Computed values

Q: What does DFT-PBE give for FeCoSi4 in R-3m, rhombohedral?
A: The density of states within about 0.2 eV of the Fermi energy is 0.598 states/eV per atom.

Task: estimate the DFT (r2SCAN) result for Ge2Al2S5 in P-3m1, trigonal (remark: doubtful).
Answer: density of states within about 0.2 eV of the Fermi energy 0.025 states/eV per atom